According to GGA-PBEsol, the Fe-Co-Pt-Ni compound FeCo$_4$PtNi$_6$ in Immm has an atomic volume of 10.9 A^3/atom.
According to r2SCAN meta-GGA, SrLaF5 in C2/c has an atomic volume of 15.0 A^3/atom.
According to r2SCAN meta-GGA, BiSb$_3$O$_2$S$_4$ in Cm has an atomic volume of 22.0 A^3/atom.
At the GGA-PBEsol level, Y3Se in C2/m shows an atomic volume of 28.3 A^3/atom.
According to GGA-PBEsol, TaNi$_2$Si$_2$ (tantalum nickel silicide) in Fmmm has an atomic volume of 12.6 A^3/atom.
At the GGA-PBEsol level, CuGaSn in R-3m shows an atomic volume of 18.8 A^3/atom.
According to HSE06 hybrid DFT, Mg$_2$AlGa$_3$Te$_8$ (magnesium aluminum gallium telluride) in C2 has an atomic volume of 32.7 A^3/atom.
At the GFN1-xTB (tight binding) level, Pb$_6$Te$_3$Se$_2$S in Pmm2 shows an atomic volume of 27.8 A^3/atom.
According to optB88-vdW, MoReS$_4$ (molybdenum rhenium sulfide) in Pc has an atomic volume of 18.2 A^3/atom.
According to GGA-PBEsol, Y$_3$Ru$_4$Sb (yttrium ruthenium antimonide) in C2/m has an atomic volume of 18.0 A^3/atom.
At the PET-OMat-S (machine-learned potential) level, the Ir-Ru compound IrRu$_8$ in I4/mmm shows an atomic volume of 13.9 A^3/atom.
According to MACE-MPA-0 (machine-learned potential), Ca$_3$Bi$_2$Sb (calcium bismuth antimonide) in P6$_3$/mcm has an atomic volume of 34.7 A^3/atom.